First-principles data

When an N vacancy with added O near the interface of Si<sub>3</sub>N<sub>4</sub> on the polar faces of Al<sub>0.25</sub>Ga<sub>0.75</sub>N (1.2 Å inside a-Si<sub>3</sub>N<sub>4</sub>, from interface 1, the metal face (0001) of Al<sub>0.25</sub>Ga<sub>0.75</sub>N against Si<sub>3</sub>N<sub>4</sub>) is calculated with HISS (remark: one site in one model; not checked against measurements), the passivation reaction energy E<sub>r</sub> (products minus reactants) using O<sub>2</sub> molecules as the reference, with the Fermi level halfway between the Al<sub>0.25</sub>Ga<sub>0.75</sub>N band edges is -6.53 eV and the passivation reaction energy (negative if exothermic) from H2O, releasing H2 (Fermi level at mid-gap of Al0.25Ga0.75N) is -3.77 eV.